First-principles data

r²SCAN+rVV10 run on hydrogen-terminated silicon (111) with one Si-H bond per top-layer atom, etch step (*Si)Si(OH)3 + HF(g) → *SiH + SiF(OH)3(g) (HF breaking the last Si-Si back bond), simulation box with 1.15 nm² in-plane area finished: change in the cell's outward dipole (at the transition state, from the surface before the step) = -0.15 e Å, Hirshfeld charge of the reacting F atom (at the transition state) = -0.21 e, Hirshfeld charge of the reacting H atom (at the transition state) = 0.02 e, change in the cell's outward dipole (after the step, with any gaseous product gone, from the surface before the step) = -0.03 e Å